Li2AcBSe3S in Cm was studied in r2SCAN+D3(BJ)-ATM+SOC, where its theoretical band gap equals 1.85 eV. Within DFT-PBEsol, LuAgOS in Cmme is found to have a mean electron effective mass of 0.71 m_e. tetragonal zinc hafnium nitride (ZnHfN2) in I-42d was studied in PET-OMat-S (machine-learned potential), where its volume equals 13.8 Å³/atom. orthorhombic K-Li-Bi compound KLi2Bi in Pmmn was studied in hybrid DFT (HSE06), where its highest zone-centre vibration of the computed cell equals 380.5 cm⁻¹. Within WC, rhombohedral PbAl4Sb4S in R3m (at the lattice parameters of CdAl4Sb4S) is found to have a theoretical smallest direct gap of 0.857 eV. monoclinic Be2Zn2Te3Se in Pm was studied in DFT-PBEsol, where its volume equals 23.4 Å³/atom. monoclinic tin silicide (SnSi7) in Cm (+1.6% equibiaxial strain in (001), other strain components zero) was studied in DFT-PBEsol, where its theoretical smallest direct gap equals 0.479 eV. Within DFT (r2SCAN), trigonal GaAlAsSb in P3m1 is found to have a lowest optical phonon at the zone centre (negative if imaginary) of 36.28 cm⁻¹.